Simulation summary

CH3CH2OH adsorbate on Ru(0001) precovered with ethylcyclopentadienyl at an areal density of 1.9 nm⁻², 1.59 nm² cell
functional: rev-vdW-DF2
net Bader charge on the adsorbate: -0.05 e
work function change on adsorption: -0.25 eV
highest harmonic wavenumber of the adsorbate: 3221 cm-1

CH3NCH2 adsorbed on Si-terminated tetragonal MoSi2(112)
functional: detailed balance with unit sticking on rev-vdW-DF2
remark: this method missed its lab check on binding energies
log10 of the desorption rate constant in s⁻¹ (200 °C): 1.2
log10 of the desorption rate constant in s⁻¹ (300 °C): 4.1
log10 of the desorption rate constant in s⁻¹ (400 °C): 6.1

cubic SrTiO3 (space group Pm-3m), Si on O's site, with the pure elements as reservoirs
functional: rev-vdW-DF2 with HSE06 band edges
remark: the perfect host is probably unstable at 0 K; an unsure finite-size correction; not checked against measurements
formation energy with Fermi level in mid gap: 1.29 eV
most stable charge with Fermi level in mid gap: 6 e

Mg-doped tetragonal (P42/nmc) ZrO2 with Mg on 3.12% of cation sites and compensating vacancies on 1.56% of O sites, stress-free, one quasi-random Zr31MgO63 cell
functional: HSE06
remark: not checked against measurements
shortest edge of the pseudocubic cell: 5.075 Å
middle edge of the pseudocubic cell: 5.075 Å
longest edge of the pseudocubic cell: 5.185 Å

an antiparallel bilayer of SnSe2 midway between AbC AcB and AbC BaC stacking, under a vertical pressure of 4 GPa, sites lettered from the bottom, anions in capitals
functional: r²SCAN+rVV10
remark: not checked against measurements
energy (enthalpy) relative to AbC AcB stacking: 61.06 meV per unit cell
interlayer spacing between the facing atomic planes: 2.750 Å

interstitial O at the Σ11 (113)[1-10] symmetric tilt grain boundary in fluorite NiSi2, one solute atom per 0.72 nm²
functional: RPBE
remark: not checked against measurements
Rice-Wang change in the work of separation per solute atom (negative if embrittling) (solute left where the cleavage finds it): -0.59 eV

gas-phase ion-pair formation e⁻ + GeCl2(NEtMe) → GeCl2⁻ + NEtMe⁺ (rearranged) + e⁻
functional: PBE0-D3(BJ)//ωB97X-D3(BJ)
remark: not checked against measurements
thermochemical threshold energy at 0 K: 5.03 eV

gas-phase dissociative electron attachment e⁻ + Ti(NHMe)(OMe)3 → Ti(OMe)3 + NHMe⁻
functional: B2GP-PLYP-D3(BJ)//ωB97X-D3(BJ)
remark: not checked against measurements
thermochemical threshold energy at 0 K: 2.93 eV

amorphous indium zinc oxide (1:2 In:Zn) with one O replaced by N, at an O site originally bonded to Zn at 2.02 Å, Zn at 2.04 Å, In at 2.09 Å, In at 2.16 Å, Fermi level at the conduction band minimum, against ½N2 and ½O2
functional: HSE06 (relaxed in HSE06)
remark: a learned potential made the glass; not checked against measurements, and a related check on crystals missed; one site in one model
formation energy (charge +1): 5.22 eV
formation energy (charge 0): 4.86 eV
formation energy (charge -1): 4.32 eV

amorphous In-Ga-Zn oxide (In:Ga:Zn = 5:1:6), Zn atom (bonded to 6 O; to 5 O without the defect; 4.00 Å from the defect) at an O vacancy (charge +2; the missing O was bonded to 2 In and 2 Zn; nearest metals Zn at 1.9 Å, In at 2.2 Å, In at 2.3 Å, Zn at 2.6 Å and Ga at 3.2 Å)
functional: HSE06 on r²SCAN geometries
remark: such values missed their lab check; a learned potential made the glass
quadrupole coupling C_Q of ⁶⁷Zn: -23.1 MHz

Y3Os (space group Pnma), r2SCAN structure, axes c < a < b
functional: HSE06 + Boltzmann transport with a constant mean free path
remark: the same calculation in r2SCAN missed its lab check
ordinary weak-field Hall coefficient at 295 K (negative if electron-like) (field along a): -1.72 ×10⁻¹⁰ m³/C
ordinary weak-field Hall coefficient at 295 K (negative if electron-like) (field along b): -11.8 ×10⁻¹⁰ m³/C
ordinary weak-field Hall coefficient at 295 K (negative if electron-like) (field along c): -1.99 ×10⁻¹⁰ m³/C
ordinary weak-field Hall coefficient at 295 K (negative if electron-like) (averaged over directions): -5.16 ×10⁻¹⁰ m³/C

gaseous PtBr4
functional: PBE0-D3(BJ)
remark: a ground state's spin is unsure
energy of the broken-symmetry singlet relative to the triplet: 6.9 kJ/mol

a-InGaZnO (In:Ga:Zn = 1:1:4), Ga atom (bonded to 4 O at 1.82 to 1.92 Å), defect-free, quenched sample 3
functional: HSE06 on r²SCAN geometries
remark: such values missed their lab check; a learned potential made the glass
quadrupole coupling C_Q of ⁷¹Ga: -17.1 MHz

V_O near the a-HfO2/1L-WS2 interface, 1.1 Å into the amorphous HfO2 from interface 1, at a site bonded to 2 Hf
functional: TASK
remark: one site in one model; one charge is only metastable; the defect moves or rebonds away from this site; a lower structure may be missing; the same calculation in HSE06 missed its lab check
transition level above valence band of monolayer WS2 (+2/+1): 3.73 eV

an isolated pair of neutral Mn and Ga atoms, lowest electronic state found, positive if the Ga end is positive
functional: scalar-relativistic r²SCAN
dipole moment (0.25 Å apart): 0.99 D
dipole moment (0.3 Å apart): -1.93 D
dipole moment (0.35 Å apart): -1.89 D
dipole moment (0.4 Å apart): -2.58 D
dipole moment (0.45 Å apart): -3.17 D
dipole moment (0.5 Å apart): -3.71 D

LuRhIn (space group Pnma), r2SCAN structure, axes b < a < c
functional: LAK
ballistic conductance per area (across the (001) plane): 0.254 ×10¹⁵ S/m²
ballistic conductance per area (across the (100) plane): 0.396 ×10¹⁵ S/m²
ballistic conductance per area (across the (010) plane): 0.557 ×10¹⁵ S/m²
ballistic conductance per area (across the (110) plane): 0.533 ×10¹⁵ S/m²
ballistic conductance per area (across the (101) plane): 0.351 ×10¹⁵ S/m²
ballistic conductance per area (across the (011) plane): 0.515 ×10¹⁵ S/m²